diamond-cubic Ge (space group Fd3̄m), vacancy-Bi pair (Vac_Ge–Bi_Ge), at the measured lattice, charge 0, spin 1/2, about Cs symmetry, nucleus: Ge with 4 Ge at 2.45 to 2.48 Å, 2.48 Å from the atom with the most spin, mean of 2 alike; HSE06 (remark: probably depends on the cell's size; sensitive to the k-mesh; rough, as it's sensitive to the k-mesh; the isotropic part lacks core polarization); isotropic component of the germanium-73 hyperfine tensor -6.27 MHz; ⁷³Ge anisotropic hf coupling A_aniso (A∥ = A_iso + 2A_aniso) -2.74 MHz